formula & symmetry & case & theory & remark & result \\
\hline
skutterudite iridium triarsenide & - & Ge on the As site (GeAs) & HSE06 hybrid DFT & - & (0/-1) defect level above the top of the valence band 0.00 eV; (0/-1) defect level below the bottom of the conduction band 0.75 eV \\
Zn4Se3S & R3m & Ni on Zn's site, site 3a at 0 0 0.25 & r2SCAN with HSE06 band edges & - & number of unpaired spins in charge state +1 3; number of unpaired spins in charge state 0 2; number of unpaired spins in charge state -1 1 \\
Na$_{2}$Ni(SO$_{4}$)$_{2}$·4H$_{2}$O(011) slab & P2$_{1}$/c, No. 14 & top layer half a plane of O, then half a plane of O, half a plane of O and Na & r2SCAN+U & - & m$_{loc}$ of the uppermost Ni sites 1.73 Bohr magnetons \\
Gd$_{3}$YO$_{6}$(21$\bar{3}$4) slab & R$\bar{3}$, No. 148 & top layer GdO$_{2}$, then Gd & r2SCAN meta-GGA & - & shift of the outer O atoms toward the vacuum, relative to the slab midplane -0.11 Å; shift of the outer Gd atoms toward the vacuum, relative to the slab midplane -0.23 Å \\
La$_{3}$In$_{5}$ & Cmcm, No. 63 & neutral La vacancy (VLa), La-rich chemical potential, lattice site 4c, frac. coords. [0, 0.14, 0.25] & r2SCAN meta-GGA & - & unrelaxed formation energy E$_{f}$ 3.09 eV \\
CuGaS$_{1.5}$Se$_{0.5}$ & I$\bar{4}$2d, No. 122 & chemically disordered alloy & r2SCAN meta-GGA & - & cell volume per atom 19.4 Å³ per atom \\
CoTc$_{2}$O$_{8}$ & P$\bar{3}$m1, No. 164 & - & HSE06 hybrid DFT & - & calculated monolayer band gap 3.34 eV \\
beta-GaAlO$_{3}$ & - & Ga-on-Al antisite (GaAl), at the allowed chemical potentials that minimize its formation energy & r2SCAN with HSE06 band edges & - & defect formation energy of the 0 charge state for E$_{F}$ at the valence band edge 0.15 eV \\
wurtzite GaN & P63mc & interstitial W & DD-RSH-CAM & further charges may be stable & (+2/+1) defect level above the top of the valence band 3.45 eV; (+2/+1) defect level below the bottom of the conduction band 0.19 eV \\
orthorhombic-I zirconium(IV) oxide & Pbca, No. 61 & Al on the Zr site (AlZr) & r2SCAN with HSE06 band edges & - & (+2/+1) defect level above the top of the valence band 1.03 eV; (+2/+1) defect level below the bottom of the conduction band 4.35 eV; (+1/-1) defect level above the top of the valence band 1.40 eV; (+1/-1) defect level below the bottom of the conduction band 3.98 eV \\
bixbyite diindium trioxide & - & B on the O site (BO) & r2SCAN with HSE06 band edges & further charges may be stable & (+1/0) defect level below the bottom of the conduction band 0.03 eV \\
CuAu-I ordered In$_{0.5}$Ga$_{0.5}$As & P$\bar{4}$m2, No. 115 & Te on the As site next to an As vacancy (TeAs–VAs), long-range-ordered alloy & HSE06 hybrid DFT & - & metastable (+1/0) defect level above the top of the valence band 0.53 eV; metastable (+1/0) defect level below the bottom of the conduction band 0.10 eV \\
Sr$_{3}$GaN$_{3}$(0001) slab & P6$_{3}$/m, No. 176 & top layer Sr$_{3}$GaN$_{3}$, then Sr$_{3}$GaN$_{3}$, from the bulk band edges & r2SCAN meta-GGA & - & electron affinity χ 2.74 eV \\
Sr$_{2}$ZnP$_{2}$ & Cmc2$_{1}$, No. 36 & Cr on the Zn site (CrZn) & r2SCAN+rVV10 with HSE06 band edges & - & photoluminescence linewidth at 300 K for recombination of a conduction-band electron with the defect in charge state 0 0.30 eV \\
ordered Mg$_{0.5}$Cd$_{0.5}$Te & Pmn2$_{1}$, No. 31 & interstitial Cd ($\mathrm{Cd_{i}}$) & r2SCAN+rVV10 with HSE06 band edges & further charges may be stable & emission linewidth at 300 K for hole capture by the 0 charge state 0.31 eV \\
rock-salt MnN & Fm-3m & (100) surface, ending in MnN over MnN & r2SCAN meta-GGA & - & surface formation energy 0.98 J/m2 \\
Na$_{2}$CaZrSi$_{2}$O$_{7}$F$_{2}$ & P2$_{1}$/c, No. 14 & Al on the Zr site (AlZr), at the allowed chemical potentials that minimize its formation energy & r2SCAN with HSE06 band edges & further charges may be stable & defect formation energy of the 0 charge state for E$_{F}$ at the valence band edge 1.80 eV; defect formation energy of the -1 charge state for E$_{F}$ at the valence band edge 3.73 eV \\
magnesium metastannate(11$\bar{2}$0) slab & R3c, No. 161 & top layer O, then 2 O & r2SCAN meta-GGA & - & shift of the outer O atoms toward the vacuum, relative to the slab midplane -0.01 Å \\
BaLaAgSe$_{2}$S & Cmcm, No. 63 & S vacancy (VS), at the allowed chemical potentials that minimize its formation energy & r2SCAN+rVV10 with HSE06 band edges & further charges may be stable & formation energy (E$_{F}$ = E$_{g}$/2) 2.54 eV \\
SrSc$_{2}$S$_{4}$ & Pnma, No. 62 & interstitial Sc ($\mathrm{Sc_{i}}$) & r2SCAN with HSE06 band edges & further charges may be stable & 0–0 transition energy for hole capture starting from charge state +2 1.45 eV; relaxation energy for hole capture in charge state +2 0.49 eV; average phonon energy ⟨ħω⟩ for hole trapping at a defect of charge +2 41 meV; lower bound to the Huang-Rhys S factor for hole capture at a centre in charge state +2 11.7; classical energy barrier for hole capture by multiphonon emission at charge +2 0.47 eV; photoluminescence peak energy for radiative recombination of a valence-band hole with the defect in charge state +2 0.96 eV \\
CrAsS4 & C2/m & - & r2SCAN+rVV10 & - & exfoliation energy 18.6 meV/Å²; E$_{exfoliation}$ 62 meV atom⁻¹; exfoliation energy for a more favorable stacking order 18.9 meV/Å²; ionisation energy I of the free-standing layer 6.29 eV \\
Tb3GaO6 & Cmc21 & (010) surface, ending in 2 O over O & r2SCAN meta-GGA & - & surface formation energy 1.88 J/m2 \\
Cu2Mg7O9 & P-1 & (12-2) surface, ending in Cu2Mg7O9 over Cu2Mg7O9 & r2SCAN meta-GGA & - & m$_{loc}$ of the uppermost Cu sites 0.61 Bohr magnetons \\
c-elemental silicon & - & C at a substitutional site next to Sb at a substitutional site (CSi–SbSi) & HSE06 hybrid DFT & - & (+1/0) defect level above the top of the valence band 1.02 eV; (+1/0) defect level below the bottom of the conduction band 0.12 eV; (0/-1) defect level above the top of the valence band 1.11 eV; (0/-1) defect level below the bottom of the conduction band 0.03 eV \\
BaRhRuO6 & P312 & (10-10) surface, ending in BaO2 over Ru and, on the other side, ending in Rh over 2 O & r2SCAN meta-GGA & - & averaged surface energy E$_{surf}$ 1.11 J/m2; isotropic part of the mean tensile surface stress -0.6 N/m \\
InGaZnO4 & P2/m & Ga on Zn's site next to N on O's site, an ordered alloy & r2SCAN meta-GGA & - & energy of the lowest-lying structure found with net charge 0 and pair distance 3.79 Å, referenced to the closest pair 0.54 eV; energy of the lowest-lying structure found with net charge 0 and pair distance 3.85 Å, referenced to the closest pair 0.56 eV; energy of the lowest-lying structure found with net charge 0 and pair distance 4.04 Å, referenced to the closest pair 0.42 eV; energy of the lowest-lying structure found with net charge 0 and pair distance 5.02 Å, referenced to the closest pair 0.54 eV \\
Ca$_{3}$AlN$_{3}$ & P2$_{1}$/c, No. 14 & Fe on the Al site (FeAl) & r2SCAN with HSE06 band edges & - & (0/-1) defect level above the top of the valence band 2.54 eV; (0/-1) defect level below the bottom of the conduction band 1.10 eV; (-1/-2) defect level above the top of the valence band 3.61 eV; (-1/-2) defect level below the bottom of the conduction band 0.03 eV \\
germanium(IV) oxide & - & O-vacancy-assisted migration of O-site S, α-quartz, net charge 0 & RPA+ on HSE06's orbitals & The program warned of excitonic_instability at the lowest form or on the highest hop, so an electronic state may not be the lowest; At the highest saddle the closed shell isn't the lowest electronic state; this method missed its lab check & ΔE$_{m}$ ([0 0 1] direction) 3.54 eV \\
NbO-type molybdenum mononitride(110) slab & - & top layer half a plane of Mo$_{2}$N$_{2}$, then MoN & r2SCAN meta-GGA & - & surface formation energy 1.92 J/m2 \\
NbS$_{2}$Cl$_{2}$(001) slab & C2/m, No. 12 & top layer S, then 2 Cl, S and 2 Nb, from the bulk band edges & HSE06 hybrid DFT & - & electron affinity χ 3.73 eV \\
SrAg$_{2}$Al$_{5}$(011) slab & Immm, No. 71 & top layer Sr, then Al and, on the other side, top layer Al, then Ag & r2SCAN meta-GGA & - & averaged surface energy E$_{surf}$ 1.08 J/m2; isotropic part of the mean tensile surface stress 1.1 N/m \\
monoclinic vanadium(IV) oxide(001) slab & P2$_{1}$/c, No. 14 & top layer 2 O, then V & r2SCAN meta-GGA & - & shift of the outer O atoms toward the vacuum, relative to the slab midplane 0.03 Å \\